Computed values

Formula	Symmetry	Case	Theory	Remark	Result
β-Ga2O3	#12	Rh on the Ga site, 6-coordinate Ga site, mean Ga–O bond length 2.00 Å, spin-only moments 2 μB (charge +2) and 1 μB (charge +1)	HSE06	the host also self-traps holes; such energies were too low in their lab check	vertical hole photoionization energy of the defect in charge state +2 1.05 eV
zinc-blende SiGe	-	complex formed by P on the Ge site and a Si-site vacancy, ordered-alloy cell, N↑ − N↓ equivalent to 2 μB with defect charge -1 and 1 μB with defect charge -2	r²SCAN	the spin is unsure; such energies were too low in their lab check	E_abs for electron photoemission to the conduction band from q = -2 (vertical) 0.24 eV; photon energy of vertical emission on hole capture at charge -2, if radiative 0.53 eV; vertical hole photoionization energy of the defect in charge state -1 0.75 eV
α-Al2O3	#167	Fe interstitial, total magnetic moment 1 μB for q = -1 and 2 μB for q = -2	HSE06	one charge is never the lowest (negative U); the spin is unsure; a lower electronic state was found; such energies were too low in their lab check	E_abs for electron photoemission to the conduction band from q = -2 (vertical) 2.73 eV; photon energy of vertical emission on hole capture at charge -2, if radiative 5.38 eV
monoclinic HfO2	#14	complex formed by Ta on the Hf site and a H interstitial, total magnetic moment 0 μB for q = 0 and 1 μB for q = -1	r²SCAN	such energies were too low in their lab check	E_abs for electron photoemission to the conduction band from q = -1 (vertical) 1.14 eV
Si2N2O	Cmc21	O on N's site, net spin 0 μB at charge -1 and 1 μB at charge -2, in a metastable form at charge -1	r²SCAN	one charge is never the lowest (negative U); such energies were too low in their lab check	E_abs for electron photoemission to the conduction band from q = -2 (vertical) 2.17 eV; photon energy of vertical emission on hole capture at charge -2, if radiative 3.46 eV
HfZrO4	#7	Ti on the Hf site, total magnetic moment 2 μB for q = +2 and 1 μB for q = +1	HSE06	the same atoms are lower as another defect; the host also self-traps holes; such energies were too low in their lab check	vertical hole photoionization energy of the defect in charge state +2 1.74 eV
wurtzite ZnO	-	Ru on the Zn site, spin state with total moment 0 μB for defect charge +2 and 1 μB for defect charge +1, metastable form of the defect at charge +1	HSE06	a lower electronic state was found; such energies were too low in their lab check	E_abs for electron photoemission to the conduction band from q = +1 (vertical) 1.84 eV; photon energy of vertical emission on hole capture at charge +1, if radiative 0.70 eV
wurtzite GaN	P63mc	S on N's site next to interstitial H, net spin 0 μB at charge +2 and 1 μB at charge +1	DD-r²SCAN	one charge is never the lowest (negative U); the pair isn't bound at some charges; such values missed their lab check	E_abs for electron photoemission to the conduction band from q = +1 (vertical) 1.52 eV; photon energy of vertical emission on hole capture at charge +1, if radiative 2.17 eV
rutile TiO2	-	Cu on the Ti site, total magnetic moment 1 μB for q = -2 and 0 μB for q = -3	HISS	depends on the cell's size; such values missed their lab check	E_abs for electron photoemission to the conduction band from q = -3 (vertical) 1.42 eV
ZB GaAs	-	complex formed by a Ga-on-As antisite and an As-site vacancy, spin state with total moment 1 μB for defect charge -2 and 0 μB for defect charge -3, metastable form of the defect at charge -2	r²SCAN	one charge is never the lowest (negative U); the same atoms are lower as another defect; such energies were too low in their lab check	E_abs for electron photoemission to the conduction band from q = -3 (vertical) 0.29 eV; photon energy of vertical emission on hole capture at charge -3, if radiative 0.66 eV; vertical hole photoionization energy of the defect in charge state -2 0.94 eV
cassiterite (SnO2)	-	Tc on the Sn site, total magnetic moment 2 μB for q = +1 and 3 μB for q = 0	r²SCAN	such energies were too low in their lab check	E_abs for electron photoemission to the conduction band from q = 0 (vertical) 1.53 eV; photon energy of vertical emission on hole capture at charge 0, if radiative 0.25 eV; vertical hole photoionization energy of the defect in charge state +1 1.73 eV
cubic Y2O3	Ia-3	Zn on Y's site, on the Y site with 6 O neighbours at a mean 2.28 Å, net spin 1 μB at charge -2 and 0 μB at charge -3	r²SCAN	it has rearranged away from the named sites; one charge is never the lowest (negative U); such energies were too low in their lab check	E_abs for electron photoemission to the conduction band from q = -3 (vertical) 1.69 eV
beta-Si3N4	-	complex formed by a H interstitial and a H interstitial, spin state with total moment 1 μB for defect charge -1 and 0 μB for defect charge -2, metastable form of the defect at charge -2	HSE06	one charge is never the lowest (negative U); the pair isn't bound at some charges; such energies were too low in their lab check	E_abs for electron photoemission to the conduction band from q = -2 (vertical) 2.43 eV; photon energy of vertical emission on hole capture at charge -2, if radiative 3.34 eV
4H-SiC	P63mc	C on Si's site next to P on Si's site, on the quasi-cubic site of Si and the quasi-cubic site of Si, net spin 1 μB at charge 0 and 0 μB at charge -1	DD-r²SCAN	one charge is never the lowest (negative U); such values missed their lab check	E_abs for electron photoemission to the conduction band from q = -1 (vertical) 1.25 eV; photon energy of vertical emission on hole capture at charge -1, if radiative 2.26 eV